Calculated properties

SevenNet-l3i5 (machine-learned potential) predicts that BaPbZr2O6 (Cm, No. 8) (-2.25% biaxial strain parallel to (100), zero out-of-plane strain) has an E_strain of 16.42 meV/atom and a ⟨σ∥⟩ (tension positive) of -8.070 GPa.
GGA-PBE predicts that BaZnAsF (P4/nmm) has an average volume per atom of 22 Å3/atom.
SevenNet-l3i5 (machine-learned potential) predicts that Pb6SSe2Te3 (C2, No. 5) (+2.4% biaxial strain parallel to (100), zero out-of-plane strain) has an E_strain of 6.559 meV/atom and a ⟨σ∥⟩ (tension positive) of 1.263 GPa.
GGA-PBEsol gives RuNi3Si8 (Cmmm, No. 65) (+0.5% (001) biaxial strain) a density of states N(E) averaged over approximately EF ± 0.4 eV of 0.241 states/eV per atom, an E_strain of 0.556 meV/atom and a ⟨σ∥⟩ (tension positive) of 1.325 GPa.
GGA-PBE predicts that V2AlO4 (I4_1/amd, No. 141) (-0.5% (001) biaxial strain) (remark: doubtful) has a density of states N(E) averaged over approximately EF ± 0.4 eV of 0.361 states/eV per atom.
PET-OMAD-S (machine-learned potential) predicts that Ge2N2O (Cmc21) (+3% biaxial strain in the (001) plane, other dimensions held) has an E_strain of 15.67 meV/atom and a ⟨σ∥⟩ (tension positive) of 6.292 GPa.
GGA-PBE predicts that Ta2WPtSe8 (P3m1, No. 156) (remark: doubtful: it includes the strain energy of another functional's geometry) has a formation energy per atom of -0.5 eV/atom.
GGA-PBEsol gives Li2NiTiS4 (P2/m, No. 10) (uniaxial [001] strain of -1%) a magnetic moment per atom of 0.1 μB/atom.
PET-OMat-S (machine-learned potential) predicts that Fe3PtNi3 (R3m) (-1.2% biaxial strain in the (0001) plane) has an E_strain of 0.607 meV/atom and a ⟨σ∥⟩ (tension positive) of -1.608 GPa.
GGA-PBEsol predicts that Ga3Zn (Pm-3m, No. 221) has a density of states N(E) averaged over approximately EF ± 0.2 eV of 0.331 states/eV per atom and an average Fermi velocity of 15.40 10⁵ m/s.
r²SCAN gives InB2N2P (P3m1) a formation energy per atom of 0.0 eV/atom.
GGA-PBE predicts that ordered Si0.5Ge0.5 (P2_1/m, No. 11) (-2% (001) biaxial strain) has an average volume per atom of 21 Å3/atom.